DFT results

We ran r2SCAN+rVV10 on Mo₁₆V₁₆O₈₇Se (space group R3m) and found that its magnetic moment is 0.00 μB per atom.
When CuCaGe₃ (space group Pm-3n) is calculated with r2SCAN, the magnetic moment is 0.00 μB per atom.
We ran r2SCAN on MnSc3Zr4N8 (space group C222) and found that its magnetic moment is 0.00 μB per atom.
When TaCaK₂As₃ (space group Pnma) is calculated with r2SCAN, the magnetic moment is 0.00 μB per atom.
We ran HSE06 on ReW₇Ba₁₆O₃₉N (space group Cm) and found that its magnetic moment is 0.00 μB per atom.
We ran r2SCAN on TlCo3O6 (space group C2/m) and found that its magnetic moment is 0.00 μB per atom.
We ran r2SCAN on Th₄CN₃ (space group R-3m) and found that its magnetic moment is 0.00 μB per atom.
When PdOsRe₃Ti₅ (space group Pm) is calculated with r2SCAN, the magnetic moment is 0.00 μB per atom.
When Bi₂NiSrBa₄ (space group Pbam) is calculated with PBEsol, the magnetic moment is 0.00 μB per atom.
When Pt₄SrP₆ (space group R-3) is calculated with r2SCAN, the magnetic moment is 0.00 μB per atom.
When LiVO₈P₂ (space group P2₁/c) is calculated with r2SCAN, the magnetic moment is 0.00 μB per atom.
When Sr13Nd3Al8Ta8O48 (space group P1) is calculated with r2SCAN (remark: 4f moments left out; the magnetic order is undecided), the magnetic moment is 0.00 μB per atom.
When SnO₂ (space group Pbca) is calculated with r2SCAN, the magnetic moment is 0.00 μB per atom.
We ran r2SCAN on Ga₄Co₃ (space group I-4m2) and found that its magnetic moment is 0.00 μB per atom.
When MoNb₇N₁₂ (space group Pm) is calculated with r2SCAN, the magnetic moment is 0.00 μB per atom.
We ran r2SCAN on AlVSi₁₄C₁₆ (space group P3m1) and found that its magnetic moment is 0.00 μB per atom.